{"formula": "bare, unpassivated NiSi(010) (space group No. 62, Pnma setting, b shortest)", "case": "C atom (in C8H13Pt; bonded to 3 H and Pt; C-Pt 2.07 Å) of reacted Pt(MeCp)Me3 (split into C8H13Pt (on Si) and CH3 (on Si)), surface coverage 0.89 nm⁻²", "xc": "r2SCAN on r2SCAN+rVV10 geometries", "remark": "the thin slab distorts; the surface is metastable, as it has a lower form; other products may be lower", "Bader effective charge of carbon in the ground state [e]": -0.15, "C Bader charge (core-hole state, incl. hole charge) [e]": -1.08, "extra electrons in the adsorbate's Bader volumes with the core hole relative to the ground state (overestimate of charge transfer)": 0.52}